Calculated properties

We ran LDA on Pd5Au4Ag2 in P-1 and found that its density of states within about 0.4 eV of the Fermi level is 0.679 states/eV per atom.
When phosphorus-site tellurium (Te<sub>P</sub>) (4-fold site) in MgP<sub>2</sub> in Cmce, #64 (1 in 24) is calculated with optB86b-vdW, the calculated widest gap near the Fermi level is 0.539 eV and the calculated gap between filled and empty levels is 0.000 eV.
We ran MACE-MPA-0 (machine-learned potential) on NiUSb<sub>2</sub>(100) in P4/nmm, #129 (8.6 Å film) and found that its surface energy is 0.93 J/m².
When a 2D sheet of LiO<sub>2</sub>Cl is calculated with HSEsol, the calculated widest gap near the Fermi level is 5.424 eV and the calculated gap between filled and empty levels is 5.424 eV.